Calculated properties

At the r2SCAN level, Pd(Ru) in Al2NiRu (#123) (25% Pd) shows an electronic density of states near the Fermi level (within about 0.4 eV) of 0.307 states/eV per atom.

At the PBEsol level, TiTaSi4 (F222) shows an a of 4.774 Å, a lattice parameter b of 8.239 Å, a c lattice constant of 8.566 Å, a volumetric mass density of 6.725 g cm⁻³, an avg. NN distance rNN of 2.530 Å and an average distance between Ta and its 10 nearest neighbours of 2.680 Å.